Crystal; Space group; Case; Theory; Remark; Result
the reaction CH3C(CH3)NCCHN* → CH3C(CH2)NCCHN* + H* on Co/Si-terminated CoSi(100); -; -; r2SCAN+rVV10//rev-vdW-DF2; "not checked against measurements; the slab's lower magnetic state isn't used"; energy change of the surface reaction, each species adsorbed on its own 0.13 eV
Si3N4/Si(001) interface; -; "Si atom (bonded to 1 H at 1.50 Å and 4 N at 1.78 to 1.91 Å; bonded to the added H; 1.5 Å into the amorphous Si3N4 from the interface) at interstitial H (charge -1; 1.1 Å into the amorphous Si3N4 from the interface) in a stack"; PBEsol ΔSCF on HSE06 geometries; "atoms' shifts narrowly missed their lab check; one small model of the interface; the frozen core made Si's shifts 12% too large in test molecules"; "Si 2p BE shift vs. the same atom without the defect -1.11 eV; Si 2p initial-state shift referenced to the same atom without the defect -1.03 eV; final-state contribution to the Si 2p core-level shift relative to the same atom without the defect -0.08 eV"
amorphous InGaZnO4 with a low mass density of 4.75 g cm⁻³; -; "Ga atom (with a share of the trapped electrons; neighbours O at 1.84, 1.89 and 1.92 Å; nearest metal In at 2.62 Å; 3.68 Å from the defect) at interstitial H (charge -1; as a hydroxyl; nearest metals Ga at 2.4 Å, Zn at 2.5 Å, In at 2.5 Å, Zn at 3.0 Å and In at 3.0 Å)"; LAK ΔSCF on r2SCAN geometries; "not checked against measurements; a learned potential made the glass; it may ionize in a larger cell; metals trap two of the electrons, and in HSE06 such forms are almost never as stable as charge +1; without the cell's charged background, about 0.2 eV higher per unit of positive charge"; Ga 2p core-level shift (CLS) from the mean Ga binding energy in the pristine film -0.99 eV
adsorbed Br2 on bare Ir(111); -; coverage 0.98 per nm², reacted: split into 2 × Br (on Ir), 1 Br-Br bond opened; rev-vdW-DF2; -; minimum Br-Ir distance between adsorbate Br and surface Ir 2.60 Å
gaseous IrBr2⁻; -; triplet, anion of: iridium dibromide; ωB97X-D3(BJ); -; "Hirshfeld charge of the iridium atom -0.21 e; Hirshfeld (stockholder) charge of each Br atom -0.39 e; Ir Hirshfeld spin population 1.79; Hirshfeld spin population ρ_spin of each Br 0.10"
CCCCO on Ru(10-11); -; -; rev-vdW-DF2; this method missed its lab check; formation energy (gas-phase references: CH4, H2O, H2) 5.16 eV
amorphous In-Ga-Zn-O (In:Ga:Zn = 2:1:2); -; O atom (bonded to 2 In and 1 Zn at 1.95 to 2.20 Å), sample 3, generated by quenching, no defect introduced; r2SCAN meta-GGA; "such values missed their lab check; a learned potential made the glass"; "¹⁷O NMR quadrupolar coupling parameter C_Q 4.90 MHz; η (EFG) 0.47"
amorphous In-Ga-Zn-O (In:Ga:Zn = 2:1:1); -; "In atom (bonded to 5 O; 2.87 Å from the defect) at an O vacancy holding two H (charge 0; as two H on metals; the missing O was bonded to 1 In, 1 Ga and 1 Zn; nearest metals Zn at 1.5 Å, Ga at 2.0 Å, In at 2.2 Å, Ga at 2.8 Å and Zn at 3.7 Å)"; r2SCAN meta-GGA; "such values missed their lab check, which had only other elements; a learned potential made the glass"; "QCC C_Q for In-115 314 MHz; η (EFG) 0.41"
cubic indium oxide; -; complex of an interstitial hydrogen atom and gallium incorporated on the indium sublattice, defect charge +1, In site with CN = 6, host d(In–O) = 2.13–2.23 Å; r2SCAN meta-GGA; -; "Bader charge on a single O atom at 3.2 Å from the defect centre -1.28 e; mean Bader charge on 2 O atoms at 3.3 Å from the defect centre -1.30 e; mean Bader charge on 2 O atoms at 3.7 Å from the defect centre -1.29 e; Bader charge on a single In atom at 3.8 Å from the defect centre 1.94 e; Bader charge on a single O atom at 3.8 Å from the defect centre -1.30 e; mean Bader charge on 2 In atoms at 4.5 Å from the defect centre 1.94 e"
monoclinic arsenic triselenide; P2_1/c; interstitial oxygen atom, each chemical potential set to the energy per atom of the pure element; HSE06 hybrid DFT; "a lower state may be missing; not checked against measurements"; "defect formation enthalpy with the Fermi energy at midgap -0.47 eV; favored charge state for the Fermi level at the gap center 0.00 e; defect formation energy ΔH_D,q (q = 0, E_F = E_V) -0.47 eV; defect formation energy ΔH_D,q (q = -2, E_F = E_V) 2.62 eV"
Br transfer to the surface (SiBr2* → SiBr* + Br*) on the Si-terminated C54-TiSi2(111) slab with a preadsorbed Si adlayer of 17.6 atoms nm⁻²; -; supercell area of 1.36 nm²; r2SCAN+rVV10//rev-vdW-DF2; "the same calculation in rev-vdW-DF2 missed its lab check on clean surfaces' barriers; the surface itself rearranges; the layer rearranges into a lower form than its reference; the layer has a lower arrangement that the search missed; the barrier may be far too high, as the path may not begin at the reactant's lowest pose; the search may have missed a lower arrangement of the layer"; "forward activation barrier from the adsorbed reactant 0.44 eV; activation energy of the reverse reaction from the separately adsorbed products 0.79 eV"
clean Rh(111); -; "Br atom (in BrSi; bonded to Si) of reacted SiBr4 (split into BrSi (on Rh) and 3 × Br (on Rh)), adsorbed at an areal density of 1.01/nm²"; r2SCAN+rVV10; other products may be lower; "internuclear distance of the bromine-silicon bond 2.20 Å; height relative to the topmost heavy atom of the surface before adsorption 3.9 Å"
amorphous indium-zinc oxide (1:1 In:Zn); -; "O atom (bonded to 1 In and 2 Zn; 3.86 Å from the defect) at interstitial H (charge -1; as H on metal; nearest metals Zn at 1.7 Å, Zn at 1.8 Å, In at 2.2 Å, Zn at 3.3 Å and Zn at 3.3 Å)"; LAK on r2SCAN geometries; "such values missed their lab check; a learned potential made the glass; usually not the lowest form at this charge; includes a lasting rearrangement of the glass"; ¹⁷O NMR quadrupolar coupling parameter C_Q 3.66 MHz
4H-SiC; P63mc; interstitial Ag; DD-RSH-CAM; -; "closest silver–carbon distance, charge state +2 1.94 Å; closest silver–carbon distance, charge state +1 1.95 Å"
the gas-phase oxidative addition CuI + NH3 → CuH(NH2)I; -; -; transition-state theory with Eckart tunneling on r2SCAN-D4//ωB97X-D3(BJ); "the same calculation in ωB97M-V missed its lab check on rates; needs a change of spin, so may be far slower; may be far slower at low pressure; the pair may be trapped as a complex; a path in another spin may be far faster"; "log10 of the high-pressure-limit rate constant (cm³ molecule⁻¹ s⁻¹) for the triplet pathway at 100 °C -39.6; log10 of the high-pressure-limit rate constant (cm³ molecule⁻¹ s⁻¹) for the triplet pathway at 200 °C -33.9; log10 of the high-pressure-limit rate constant (cm³ molecule⁻¹ s⁻¹) for the triplet pathway at 300 °C -30.0; log10 of the high-pressure-limit rate constant (cm³ molecule⁻¹ s⁻¹) for the triplet pathway at 400 °C -27.2"
amorphous In-Ga-Zn oxide (In:Ga:Zn = 4:1:1); -; "O atom (bonded to 3 In and 1 Ga; to 2 In and 1 Ga without the defect; 3.38 Å from the defect) at an O vacancy (charge 0; the missing O was bonded to 2 In and 1 Ga; nearest metals In at 1.6 Å, In at 1.8 Å, Ga at 2.8 Å, In at 3.2 Å and In at 3.9 Å)"; HSE06 on r2SCAN geometries; "such values missed their lab check; a learned potential made the glass; includes a lasting rearrangement of the glass"; ¹⁷O NMR quadrupolar coupling parameter C_Q -3.80 MHz
gaseous Ti(NMe2)(OH); -; name: (dimethylamido)(hydroxo)titanium; B2GP-PLYP-D3(BJ)//ωB97X-D3(BJ); "not checked against measurements; spin-contaminated"; "vertical electron affinity (VEA) 0.13 eV; AEA 0.24 eV; E(neutral) − E(anion) at the anion's equilibrium geometry 0.27 eV"
polar orthorhombic ZrO2 (space group Pca2_1) with 3.12% of the cations replaced by Gd and 3.12% by Nb; -; zero pressure, one Zr30GdNbO64 SQS; HSE06 on r2SCAN+rVV10 geometries; "not checked against measurements; 4f levels left out"; calculated energy gap (counting any defect levels) 4.66 eV
amorphous Si3N4 with 4.3 NH2 and 4.3 NH per 100 Å² of surface; -; "bis(ethylcyclopentadienyl)ruthenium adsorbed on a full inhibitor layer of 1,2,4-triazole (bound by triazole + NH2* → C2H2N3* + NH3; 3.4 per nm²), less one molecule per cell,, surface cell area 1.16 nm²"; transition-state theory on rev-vdW-DF2//r2SCAN+rVV10; "not checked against measurements; one patch of a glass that a learned potential made; the slab has a lower form; with estimated vibrations"; "Arrhenius E_des for intact molecular desorption at 250 °C 0.85 eV; log10 of the rate coefficient for molecular desorption in s⁻¹ at 150 °C 8.1; log10 of the rate coefficient for molecular desorption in s⁻¹ at 250 °C 10.1; log10 of the rate coefficient for molecular desorption in s⁻¹ at 350 °C 11.4"
gas-phase dissociative ionization e⁻ + GaMe2(NH3) → GaMe2 + NH3⁺ + 2 e⁻; -; -; ωB97M-V//ωB97X-D3(BJ); not checked against measurements; E_th (thermochemical, 0 K) 10.65 eV
CO(ads) on PtSi(011) (b < a < c setting) with outermost Si layer; -; -; r2SCAN+rVV10//rev-vdW-DF2; the same calculation in rev-vdW-DF2 missed its lab check; "adsorption energy, with more negative values meaning stronger binding -0.78 eV; formation energy (gas-phase references: CH4, H2O, H2) 2.29 eV"
a-Ta2O5 (4.7 OH/nm²); -; "reaction Ru(tmm)(CO)3 → Ru(tmm)(CO)2* + CO (Ru(tmm)(CO)3 = tricarbonyl(trimethylenemethane)ruthenium) at a full inhibitor layer of acetic acid (bound by AcOH + OH* → C2H3O2* + H2O; 3.9 per nm²), less one molecule per cell,, surface cell area 1.27 nm²"; HSE06-D3(BJ)//r2SCAN+rVV10; "not checked against measurements; from a constrained structure, not a true saddle; one patch of a glass that a learned potential made; the slab has a lower form"; "saddle-point energy relative to the isolated reactants 0.77 eV; surface reaction barrier starting from the adsorbed state 2.03 eV; inhibitor-induced shift in transition-state energy (inhibited minus uninhibited surface, each at its best site) 0.13 eV"
ring opening of adsorbed cyclo[C(C)CHCHCHCHCH] to CHCHCHCHCHCC* on Mo(110); -; -; RPBE//rev-vdW-DF2; -; forward activation barrier from the adsorbed reactant 0.78 eV
interstitial hydrogen near the interface between amorphous Al2O3 and the underlying amorphous In3GaZn2O8; -; within amorphous Al2O3, 3.2 Å off interface 1, attached to 1 O in charge state q = +1, to 2 Al and 1 Zn in charge state q = -1; TASK; "one site in one model; a metastable level in HSE06; its depth differs with its charge; the same calculation in HSE06 missed its lab check"; thermodynamic transition level ε(0/-1) relative to the valence band maximum of amorphous In3GaZn2O8 1.29 eV
reaction Ir(cyclo[CCH2CH2CHCHCH2CH2CH])(EtCp)* → Ir(EtCp)* + cyclo[CCH2CH2CHCHCH2CH2CH]* on Si-terminated IrSi(011) (axes b < a < c); -; -; harmonic transition-state theory on optB88-vdW//rev-vdW-DF2; "the same calculation in rev-vdW-DF2 missed its lab check on barriers; the path may rise further; the barrier may be far too high, as the path may not begin at the reactant's lowest pose; only an estimate, as no saddle converged"; "log10 of the forward rate constant in s⁻¹ at 200 °C 1.0; log10 of the forward rate constant in s⁻¹ at 300 °C 3.5; log10 of the forward rate constant in s⁻¹ at 400 °C 5.2; log10 of the backward rate constant in site⁻¹ s⁻¹ at 300 °C and unit coverages -2.7"
monoclinic gallium oxide; -; complex of sulfur incorporated on the oxygen sublattice and beryllium incorporated on the gallium sublattice, charge +3, at a 6-fold site of Ga and a 4-fold site of O, C1 but nearly Cs symmetry, local vibrational mode: the 2nd highest of 3, an asymmetric O-S-O stretch; HSE06 at r2SCAN's lattice; "its lab check passed, but had no case like this; the structure may be metastable in r2SCAN"; wave number within the harmonic approximation 940 cm⁻¹
the reaction Sc(acac)2* → Sc(CH3C(O)CHC(CH2)O)(acac)* + H* on Al/Sc-terminated Al3Sc(111); -; acac: acetylacetonate; RPBE//rev-vdW-DF2; -; forward activation barrier from the adsorbed reactant 0.30 eV
Si-for-Ti substitution in amorphous Ti42C17N41; -; averaged over sites; RPBE on r2SCAN geometries; "not checked against measurements; a learned potential made the glass; some hops end in hardly any well; some hops differ from the host atom's; sites were chosen for an easy hop of the host's atom"; ΔE_a vs Ti self-diffusion, vacancy hop (barrier difference − binding) -0.41 eV
a-Al2O3 (7.2 OH/nm²); -; "MoO2Cl2 adsorbed on a full inhibitor layer of CF3C2H4SH (bound by CF3C2H4SH + OH* → C3H4SF3* + H2O; 2.7 per nm²), less one molecule per cell,, surface cell area 1.11 nm²"; transition-state theory on HSE06-D3(BJ)//r2SCAN+rVV10; "not checked against measurements; one patch of a glass that a learned potential made; the slab has a lower form; with estimated vibrations"; "Arrhenius E_des for intact molecular desorption at 400 °C 1.41 eV; log10 of the rate coefficient for molecular desorption in s⁻¹ at 250 °C 3.7; log10 of the rate coefficient for molecular desorption in s⁻¹ at 400 °C 6.7; log10 of the rate coefficient for molecular desorption in s⁻¹ at 550 °C 8.6"
the aqueous cleavage of the Si-O bond of Si(OSiH3)F2-OSiH3 (a cluster model of SiO2) by HF with HCl; -; 3 further explicit waters, etchant at 1 mol/L, its parts already together, associative path; ωB97M-V/SMD//B3LYP-D4; this method missed its lab check; "electronic energy of the reactant complex relative to the isolated reactants -38.2 kJ mol⁻¹; E_elec rel. to isolated reactants (TS1, Si-F formation/H transfer) -22.5 kJ mol⁻¹; ΔE_el (separated reactants → INT1 adduct) -53.7 kJ mol⁻¹; electronic energy ΔE of the second TS (transfer of H) measured from the separated reactants -27.7 kJ mol⁻¹; electronic energy of the adduct intermediate IM2 with respect to the separated reactants -37.3 kJ mol⁻¹; ΔE(TS3, Si–O cleavage) relative to isolated reactants -30.1 kJ mol⁻¹"
individual Ag atom on an uncovered AlN(10-10) substrate; -; -; transition-state theory on HSE06//r2SCAN+rVV10 with r2SCAN+rVV10's prefactor; the same calculation in r2SCAN+rVV10 missed its lab check on barriers; "adatom hop rate per path along the second-easiest diffusion direction at 25 °C 160 s⁻¹; adatom hop rate per path along the second-easiest diffusion direction at 100 °C 19000 s⁻¹; adatom hop rate per path along the second-easiest diffusion direction at 250 °C 4.6e+06 s⁻¹; adatom hop rate per path along the second-easiest diffusion direction at 400 °C 9.4e+07 s⁻¹"
reaction NiCl2(PH3)(g) → NiCl(PH3)(g) + Cl(g); -; -; CCSD(T)//ωB97X-D3(BJ); not checked against measurements; 0 K bond dissociation energy 2.75 eV